Formula  System  Method  Remark  Adsorption energy E_ads (negative = exothermic) [eV]
NEt3 adsorbed on amorphous SiO2 with 4.1 F per nm²  molecularly adsorbed at 0.69 per nm²  r2SCAN+rVV10  not checked against measurements; one small patch, and a learned potential made the glass; the surface is metastable, as it has a lower form  -0.62